Simulation summary

Within PET-OMat-S (machine-learned potential), monoclinic Hf$_{2}$TiC$_{2}$ (C2/m) is found to have a lowest zone-centre optic mode frequency (negative when imaginary) of 125.4 cm^-1.

monoclinic CaCdI$_{4}$ (C2/m) was studied in PET-OMAD-S+D3(BJ) (machine-learned potential), where its lowest zone-centre optic mode frequency (negative when imaginary) equals 36.18 cm^-1.

Within PET-OMat-S (machine-learned potential), rhombohedral Sc$_{4}$Au$_{2}$CuGa (R$\bar{3}$m) is found to have a lowest zone-centre optic mode frequency (negative when imaginary) of 49.68 cm^-1.

tetragonal TaWN (P4/nmm) was studied in PBEsol, where its lowest zone-centre optic mode frequency (negative when imaginary) equals 111.0 cm^-1.

Within PET-OMat-S (machine-learned potential), RuCoAl (Cmcm) is found to have a lowest zone-centre optic mode frequency (negative when imaginary) of 25.37 cm^-1.

Within PET-OMat-S+D3(BJ) (machine-learned potential), monoclinic Ti$_{2}$Sn$_{3}$S$_{4}$Se$_{6}$ (Cm) is found to have a lowest zone-centre optic mode frequency (negative when imaginary) of 32.79 cm^-1.

hexagonal Hf$_{3}$Co$_{2}$Zn$_{3}$ (P$\bar{6}$2m) was studied in PBEsol, where its lowest zone-centre optic mode frequency (negative when imaginary) equals 84.05 cm^-1.

Within PET-OMat-S (machine-learned potential), ScPd2Ga (P63/mmc) is found to have a lowest zone-centre optic mode frequency (negative when imaginary) of 59.98 cm^-1.

Ti3Mo2Pt (P4/mmm) was studied in PBEsol, where its lowest zone-centre optic mode frequency (negative when imaginary) equals 69.51 cm^-1.

Within PET-OMat-S (machine-learned potential), cubic Ti$_{2}$CoCu (Fm$\bar{3}$m) is found to have a lowest zone-centre optic mode frequency (negative when imaginary) of 89.52 cm^-1.

tetragonal InGaWO$_{6}$ (P$\bar{4}$2$_{1}$m) was studied in PET-OMat-S (machine-learned potential), where its lowest zone-centre optic mode frequency (negative when imaginary) equals 68.71 cm^-1.

Within PBEsol, hexagonal Sr$_{2}$NiCu (P6$_{3}$/mmc) is found to have a lowest zone-centre optic mode frequency (negative when imaginary) of 15.54 cm^-1.